Calculated properties

Zr3TiNb4O12N4 (space group P1) by HSE06 -> E_f -2.63 eV per atom
ScNbO4 (space group Pnc2) by HSE06 -> E_f -3.21 eV per atom
Ca6La6ScGa12Hf6SbO48 (space group R-3) by r2SCANh -> E_f -3.08 eV per atom
Y7ScO12 (space group R-3) by HSE06 -> E_f -3.72 eV per atom
Li5Ti10VO20 (space group I-4) by r2SCAN -> E_f -2.98 eV per atom
CuAl2 (space group Cmce) by r2SCAN+rVV10 -> E_f -0.17 eV per atom [observed: CuAl2 (θ, I4/mcm): formation enthalpy = -40.2 kJ/mol]
ThMo6Se8 (space group R-3) by r2SCAN+rVV10 -> E_f -0.86 eV per atom
MnPd3 (space group I4/mmm) by r2SCAN -> E_f -0.35 eV per atom
FeSi3 (space group P21/m) by r2SCAN -> E_f -0.09 eV per atom
Zn10Ni3O16 (space group Cmce) by r2SCAN+U -> E_f -1.34 eV per atom
Al11O15N (space group P1) by r2SCAN+rVV10 -> E_f -3.18 eV per atom
LaMg2VN4 (space group P3121) by r2SCAN -> E_f -1.27 eV per atom
Ca2PbGe2SiO9 (space group P-1) by r2SCAN -> E_f -2.48 eV per atom
Be2PN3 (space group Cc) by HSE06 -> E_f -1.09 eV per atom
W4FeB4 (space group C2/m) by r2SCAN -> E_f -0.37 eV per atom
K2Pt3HfS6 (space group R-3m) by optB86b-vdW -> E_f -0.96 eV per atom